DFT results

| Compound | System | Theory | Remark | ε(0/-1) − E_VBM, 4H-SiC [eV] |
|---|---|---|---|---|
| O vacancy with added F near the interface of SiO2 on the polar faces of 4H-SiC (model 3) | in a-SiO2 0.8 Å from interface 1, the Si-face 4H-SiC(0001)/a-SiO2 interface | hybrid DFT (HSE06) | one site in one model; the passivant doesn't stay bonded at the defect; this method missed its lab check | 2.26 |